First-principles data

Hf2S (P63/mmc), Pd substituting for Hf, 6.25% Pd
functional: HSEsol
density of states within about 0.4 eV of the Fermi level: 0.325 states/eV per atom

Zr10AlSnSb4 (I422)
functional: r2SCAN+SOC
density of states within about 0.4 eV of the Fermi level: 0.681 states/eV per atom

Zr4AuAs (P4/mcc), point defect Nb_Zr, on 1 of 16 sublattice sites
functional: r2SCAN+D3(BJ)
density of states within about 0.4 eV of the Fermi level: 0.701 states/eV per atom

VZn7 (Fm-3m), point defect v_Zn (q = 0) (next to 2 V and 10 Zn), periodic cell with 32 atoms
functional: r2SCAN+D3(BJ)-ATM
density of states within about 0.4 eV of the Fermi level: 0.387 states/eV per atom
spin polarisation near the Fermi level: -13.38 %
net spin moment of the cell: 2.291 μB
largest spin moment on one atom: 1.387 μB

Mo3Ni2N (P4_132), point defect H_i (q = 0), periodic cell with 24 atoms
functional: WC
density of states within about 0.4 eV of the Fermi level: 0.583 states/eV per atom

SrMo8C9 (R3m), far pair
functional: HSE12
density of states within about 0.4 eV of the Fermi level: 0.314 states/eV per atom

Zr4Ti3N7 (P-1), point defect Ti_Zr (q = 0) (site 1 of 2), periodic cell with 28 atoms
functional: r2SCAN
density of states within about 0.4 eV of the Fermi level: 0.394 states/eV per atom

Pb2CuO2F2 (Fmmm)
functional: r2SCAN
density of states within about 0.4 eV of the Fermi level: 0.209 states/eV per atom

Nb2C (P-3m1), point defect Si_C, on 1 of 9 sublattice sites
functional: PBEsol
density of states within about 0.4 eV of the Fermi level: 0.547 states/eV per atom

Pd5Cu2Sb (Fmmm), point defect Ga_Sb, on 1 of 4 sublattice sites
functional: r2SCAN+SOC
density of states within about 0.4 eV of the Fermi level: 0.492 states/eV per atom

TiTa2Nb5C4 (P3m1), point defect W_Ti, on 1 of 4 sublattice sites
functional: HSE06
density of states within about 0.4 eV of the Fermi level: 0.264 states/eV per atom

FeGa (R-3m), point defect Cu_Fe (site 1 of 3), on 1 of 13 sublattice sites
functional: vdW-DF2
density of states within about 0.4 eV of the Fermi level: 0.766 states/eV per atom
spin polarisation near the Fermi level: -33.47 %
net spin moment of the cell: 21.4 μB
largest spin moment on one atom: 2.036 μB